NaCl-type barium monoxide, Ce replacing Ba, x_Ce = 12.5% | PBEsol (remark: doubtful: the moment doesn't fit the electron count, so bands are partly filled on this k-mesh) | total spin magnetic moment of the cell 0.956 μB | largest on-site spin moment 0.659 μB
ZrTiMoCu in F-43m, Ta replacing Ti, 1 out of 8 | optB86b-vdW | density of states within about 0.4 eV of the Fermi energy 0.795 states/eV per atom
Hf5Te4 in I4/m, Ba replacing Hf (12-fold site), 1 out of 15 | MS1 | density of states within about 0.4 eV of the Fermi energy 0.549 states/eV per atom
MgZn2Te3 in I-4m2, (100) slab, film thickness 8.7 Å | HISS | CBM depth below vacuum 3.1 eV
MnFe2Ni in P3m1, (11-20) slab, film thickness 4.9 Å | HSE06 | total magnetic moment per atom 2.8 Bohr magnetons per atom
Hg6SeSTe4 in Cm | Stillinger-Weber (force field) | volume 31 Å3/atom
Ir3Zn2 in R-3m | r²SCAN | lattice constant a 2.745 Å | c 31.97 Å
Cd3HgS2Te2 in P3m1, (11-20) slab, film thickness 6.5 Å | r²SCAN | CBM depth below vacuum 3.8 eV